Computed values

Compound  Space group  Method  Remark  Energy of mixing from Ni3Sn and Ni3Sb in the P63/mmc structure [meV/atom]
hexagonal SnNi₆Sb  P-6m2, #187  WC  doubtful: it includes the strain energy of another functional's geometry  -3.8